Simulation summary

cubic GaSb, under 3 GPa by HSE -> V/N 27.5 A^3/atom
AlCTa2 MAX phase, under biaxial strain of -1.2% in the (10-10) plane by SCAN+rVV10 -> V/N 13.8 A^3/atom
tetragonal ordered In0.5Ga0.125Al0.375Sb in #119 by PET-MAD-S 1.6+D3(BJ) (machine-learned potential) -> V/N 31.5 A^3/atom
tetragonal AlP in #136 by GGA-PBEsol -> V/N 21.4 A^3/atom